First-principles data

HSE06 predicts that the ordered Cd0.75Zn0.25S (11-20) surface (#160) (6.0-Å-thick slab) has a theoretical band gap of 2.85 eV.

r²SCAN gives CaMgYZn (P4mm) a density of states within about 0.2 eV of the Fermi level of 0.755 states/eV per atom and a mean Fermi velocity of 3.283 10⁵ m/s.

PBEsol predicts that a V_S^{0} center (site 6 of 6) in a sheet of TaSn3S6Se2 (36-site supercell) has a work function of 5.17 eV.

PBEsol gives Au substituting for Ni in CaNi2Cu4 (I4/mmm) (1 in 8) a substitution energy of -0.47 eV.